First-principles data

At the r²SCAN+rVV10 level, a Cl-on-O substitution (Cl_O) in SrLa2RuO6 (R-3) (1 in 24) shows a net spin magnetic moment per cell of 7 Bohr magnetons and a max. atomic spin moment ms of 1.330 Bohr magnetons.